3C-SiC (F-43m), Mo substitutional on Si (MoSi), 3C polytype, charge +1, spin 1/2, about D2d symmetry, nucleus: Mo with 4 C at 1.98 Å, part of the defect and with the most spin by DD-PBE0 on HSE06 geometries (remark: transition-metal guests' couplings missed their lab check; the orbital term is left out, and may be large) -> ⁹⁵Mo Fermi-contact hyperfine constant 53.2 MHz, molybdenum-95 axial hyperfine coupling b (A∥ = a + 2b) 27.0 MHz